formula	space group	system	method	remark	result
Rh-Pt compound Rh2Pt3	I4/mmm	-	DFT (PBEsol)	-	N(E) within ~0.2 eV of E_F 1.753 states/eV per atom
Hf-In compound Hf5In3	-	(110) thin film, slab thickness ca. 11 Å, Miller indices {100} in the underlying cubic lattice, Mg substitution at the outermost In positions	DFT (PBEsol)	-	N(E) within ~0.2 eV of E_F 1.257 states/eV per atom
scandium iron selenide (Sc6FeSe2)	P-62m	-	hybrid DFT (HSE06)	-	N(E) within ~0.2 eV of E_F 0.702 states/eV per atom
Sc2PAs(11-20) surface	R-3m	5.6 Å thick layer	r2SCAN+D3(BJ)+SOC	-	N(E) within ~0.2 eV of E_F 0.357 states/eV per atom
Pd-Ni-Sn compound PdNi2Sn4	R-3m	(10-11) facet, 10.6 Å thick layer	DFT (r2SCAN)	-	N(E) within ~0.2 eV of E_F 0.449 states/eV per atom
Sr2Cu2CoO2S2(100) surface	I4/mmm	3.8 Å thick layer	DFT (r2SCAN)	-	N(E) within ~0.2 eV of E_F 0.184 states/eV per atom; spin polarization near the Fermi level -49.78 %; largest atomic spin magnetic moment 2.284 μ_B
Hf-Au-Ga compound HfAu4Ga	-	(100) thin film, approximately 7 Å in thickness, {110}-oriented with respect to the parent tetragonal axes	BEEF-vdW	doubtful	N(E) within ~0.2 eV of E_F 0.453 states/eV per atom
Pt-Au-Cu compound PtAu4Cu5	P4/mmm	(110) facet, 7.9 Å thick layer	DFT (r2SCAN)	doubtful	N(E) within ~0.2 eV of E_F 0.346 states/eV per atom